Computed values

At the MACE-MPA-0+D3(BJ) (machine-learned potential) level, the (100) surface of RbLiBr2 [Immm] (10.7 Å film) shows a surface energy of 0.36 J/m².

According to DFT (LDA), the Co1 Ga1 Ge1(100) surface [P4/nmm, #129] (9.8 Å film) (remark: doubtful: it includes the strain energy of another functional's geometry) has a surface energy of 1.41 J/m².

At the DFT-HSE06 level, the Al3 Ga2 P5(112̄0) surface [R3m, #160] (5.8 Å film) shows a surface energy of 1.00 J/m².

According to r2SCAN+SOC, the Ru3 Ti5(110) surface [P4/mmm, #123] (10.8 Å film) (remark: doubtful: it includes the strain energy of another functional's geometry) has a surface energy of 2.38 J/m².

According to r2SCAN+D3(BJ)-ATM, the (112̄0) surface plane of zinc oxide (ZnO) [R3m, #160] (4.8 Å film) has a surface energy of 1.32 J/m².

At the PET-OMat-S (machine-learned potential) level, the Au2 Ga4 Sr3(110) surface [C2/m, #12] (8.3 Å film) shows a surface energy of 0.60 J/m².

According to HISS, the Nb2 Ru3 Ti1(101̄0) surface [P3̄m1, #164] (3.8 Å film) (remark: doubtful: it includes the strain energy of another functional's geometry) has a surface energy of 2.85 J/m².

According to DFT-PBEsol, the Au2 Gd1 Si2(100) surface [I4/mmm, #139] (4.2 Å film) has a surface energy of 1.26 J/m².

According to MACE-MPA-0 (machine-learned potential), the (110) surface of Sc3Te2Se2 [C2/m] (7.4 Å film) has a surface energy of 0.53 J/m².

According to DFT (LDA), the Ni1 Y2 Zn1(110) surface [P4/mmm, #123] (12.1 Å film) (remark: doubtful: it includes the strain energy of another functional's geometry) has a surface energy of 1.26 J/m².

At the DFT-PBEsol level, the Bi1 K1 Te2(112̄0) surface [R3̄m, #166] (6.8 Å film) shows a surface energy of 0.45 J/m².

At the DFT-PBEsol level, the Cd1 N2 Si1(010) surface [Pna2₁, #33] (16.7 Å film) shows a surface energy of 1.88 J/m².